monoclinic HfO2 in P21/c, interstitial Ir, charge 0, spin 1/2, about C1 symmetry, nucleus: O with 4 Hf at 2.06 to 2.38 Å, 2.54 Å from the atom with the most spin | r²SCAN on HSE06 geometries (remark: this charge is never the stable one) | eQV_zz/h at the ¹⁷O nucleus: -1.05 MHz | Voronoi spin population of the atom: 0.015 electrons